We ran HSE06 on a C vacancy with N in place of Si beside it near the interface of SiO2 on the polar faces of 4H-SiC (3.8 Å deep in 4H-SiC, interface 1, Si-face (0001) 4H-SiC/SiO<sub>2</sub>) (remark: one site in one model; the defect moves or rebonds away from this site; includes a wider rearrangement of the stack; this method missed its lab check) and found that its transition level above valence band of 4H-SiC (-1/-2) is 2.10 eV and its transition level above valence band of 4H-SiC (-2/-3) is 2.72 eV. When an interface-adjacent O vacancy in the Al<sub>2</sub>O<sub>3</sub>/4H-SiC(0001) heterostructure (a-Al<sub>2</sub>O<sub>3</sub>/4H-SiC(000-1) C-face, interface 2, 2.2 Å into the a-Al<sub>2</sub>O<sub>3</sub>, site bonded to 3 Al) is calculated with HSE06 (remark: one site in one model; a metastable level; includes a wider rearrangement of the stack; this method missed its lab check), the transition level above valence band of 4H-SiC (+1/0) is 1.74 eV, the transition level below conduction band of 4H-SiC (+1/0) is 1.40 eV, the transition level above valence band of amorphous Al2O3 (+1/0) is 3.99 eV and the transition level below conduction band of amorphous Al2O3 (+1/0) is 1.45 eV.